DFT results

| compound | symmetry | case | functional | remark | result |
|---|---|---|---|---|---|
| cubic GaAs | F-43m | Au replacing Ga at a full screw dislocation, Burgers vector 1/2⟨110⟩, line along ⟨110⟩, core structure: glide set, reconstructed with a double period, one defect per 16.0 Å of line | HSE06 on r2SCAN geometries | the same calculation in r2SCAN missed its lab check in Si | binding energy to the dislocation (positive = attractive) at a Fermi level 0.17 eV above the VBM 1.59 eV; binding energy to the dislocation (positive = attractive) at a Fermi level 1.16 eV above the VBM 0.67 eV |
| SiC | P63mc | Be on Si's site at the C core of the basal 30° Shockley partial, 4H polytype, Burgers vector 1/3⟨1-100⟩, line along ⟨11-20⟩, glide plane (0001), core structure: glide set, with its core atoms paired along the line, one defect per 12.3 Å of line | HSE06 on r2SCAN geometries | the same calculation in r2SCAN missed its lab check in Si | binding energy to the dislocation (positive = attractive) at a Fermi level 0.46 eV above the VBM 1.58 eV; binding energy to the dislocation (positive = attractive) at a Fermi level 2.39 eV above the VBM 0.14 eV |